First-principles data

Si<sub>2</sub>TeS<sub>3</sub> in C2, #5 by GGA-PBEsol => reciprocal of the direction-averaged inverse hole effective mass 1.251 m₀, Voigt–Reuss–Hill shear modulus 16.20 GPa, Young's modulus E in the Hill approximation 39.60 GPa, highest Γ-point phonon frequency of the simulation cell 518.7 cm⁻¹, E<sub>mix</sub> (ref. SiS<sub>2</sub> and SiTe<sub>2</sub>, both I-42d) 26.71 meV/atom, VRH Poisson's ratio 0.222
BeCd3TeSe3 in R3m by BEEF-vdW (remark: doubtful) => reciprocal of the direction-averaged inverse hole effective mass 0.285 m₀
InGa2AlSbAs3 in Amm2 by HSE => reciprocal of the direction-averaged inverse hole effective mass 0.114 m₀, E<sub>mix</sub> (ref. InGa<sub>2</sub>AlSb<sub>4</sub> and InGa<sub>2</sub>AlAs<sub>4</sub>, both Amm2) 46.40 meV/atom
MgAgGaTe<sub>3</sub> in Cm, #8 by HLE16 (remark: doubtful) => reciprocal of the direction-averaged inverse hole effective mass 0.856 m₀